## NiMn4O8 (space group C2/m), (31-2) surface, ending in O over O and Mn
r2SCAN+U results
energy of the lowest unoccupied surface state below the CBM: 0.41 eV
mean in-plane tensile surface stress: 2.4 N/m

## CrScF6(111) slab (space group Fm-3m, #225), terminated by a half-occupied layer of Cr, with 3 F beneath
r2SCAN+U results
energy of the lowest unoccupied surface state below the CBM: 1.17 eV
mean in-plane tensile surface stress: 1.3 N/m